DFT results

crystal; case; functional; force pulling the CuCl back (at 16.43 fs) [eV/Å]; force pulling the CuCl back (at 33.85 fs) [eV/Å]; force pulling the CuCl back (at 54.49 fs) [eV/Å]; force pulling the CuCl back (at 76.49 fs) [eV/Å]; force pulling the CuCl back (at 97.16 fs) [eV/Å]; force pulling the CuCl back (at 120.81 fs) [eV/Å]
initially clean Cu(111) surface with Cl at a coverage of 9.1 × 10¹⁴ cm⁻²; recoil ejection of CuCl from the surface, kick along the outward normal to the group CuCl as a whole with ligands that it shared with its neighbours, which has 9 Cu-Cu, 2 Cu-Cl and 2 Cl-Cu bonds to the surface and whose Cu lies 1.60 Å below the highest atom, 0.66 nm² cell at 0 K, one trajectory after a recoil of 5.297 eV; r2SCAN molecular dynamics; 2.00; 1.64; 0.53; 0.62; 1.10; 1.09